Simulation summary

Formula, Space group, Method, Result
Lu3CuO5, P-6m2, r2SCAN, calculated band gap 2.60 eV
BY, "Cmcm, No. 63", r2SCAN, formation energy -0.45 eV per atom
Cu3FeGa4O9, "P-6m2, No. 187", r²SCAN+U, largest atomic moment 3.57 μB; magnetisation 0.00 T; lead of parallel spins over the best other order -408 meV per magnetic atom
Al3CoTi2V4, "R-3m, No. 166", PBEsol, calculated band gap 0.00 eV